RhY6Te2 (space group P31m), neutral Te self-interstitial, 27-atom cell, from the pure elements by DFT-PBEsol -> defect formation energy 0.21 eV